Simulation summary

compound & space group & theory & result \\
\hline
WTaNaO6 & R3 & r2SCAN & average volume per atom 12.7 Å3/atom \\
RhI2Cl & C2/m & r2SCAN+rVV10 & density 5.50 g cm⁻³; formation energy with respect to competing phases 13 meV/atom; E_coh per atom 3.05 eV per atom \\